Computed values

tetragonal FeIr3 [P4/mmm], Bi-on-Ir substitution (site 2 of 2), 1/24 substitution; DFT-PBEsol; a-axis length 3.803 Å; c-axis lattice parameter 3.780 Å; mean dopant–neighbour distance over the 12 closest atoms 2.773 Å; per-atom volume change ΔV/V_0 2.280 %
Mg4La5Al(110) surface [P4/mmm], 8.2 Å slab; HSE12s; work function Φ 3.22 eV
In2Al5As6Sb [Cm], neutral Va_As center (site 1 of 6), 42 atoms/cell; EV93 (remark: doubtful); total spin moment per cell 1.003 Bohr magnetons
VSn4S5Se5 [P3m1], neutral Li_i center, 45 atoms/cell; DFT (LDA) (remark: doubtful: the cells may differ in a second way, such as a distortion that only some of them made, so their differences needn't come from the stated change); total spin moment per cell 3.309 Bohr magnetons; maximum atom-resolved spin moment 1.410 Bohr magnetons
BaMgSeSO8 [R3]; DFT-PBEsol; hole eff. mass (directional harmonic avg.) 2.682 m_e; shear modulus (VRH average) 32.55 GPa; E_VRH 80.96 GPa; maximum phonon frequency at Γ (simulation cell) 1084 1/cm; ΔH_mix relative to BaMgS2O8 (R-3) and BaMgSe2O8 (R-3) 4.295 meV/atom; Poisson's ratio ν_H in the Hill approximation 0.244
CaAgAu3P2 [Amm2]; PET-MAD-S 1.6 (machine-learned potential); maximum phonon frequency at Γ (simulation cell) 305.4 1/cm
Ta3MoGa2C2(11-20) surface [P3m1], 7.7 Å slab; vdW-DF3-opt1; work function Φ 4.23 eV
Zr5Cu3 [P4/mmm]; hybrid DFT (HSE06); mean density of states in a window of roughly ±0.4 eV centred on E_F 0.657 states/eV per atom
Ti4N3 [I4/mmm], (100) surface, 6.3 Å film; r2SCAN+D3(BJ); E_surf 2.07 J m⁻²
2H-MoSe2 [P63/mmc], Au substituting for Mo, 12.5% Au; r2SCAN+D3(BJ); calculated occupied-unoccupied gap 0.000 eV
CrRu2(100) surface [C2/m], 18.5 Å slab; hybrid DFT (HSE06); work function Φ 4.33 eV
CoCu3Al [I4mm]; DFT (r2SCAN); mean density of states in a window of roughly ±0.2 eV centred on E_F 0.353 states/eV per atom; spin polarization near E_F -22.95 %; maximum atom-resolved spin moment 1.987 Bohr magnetons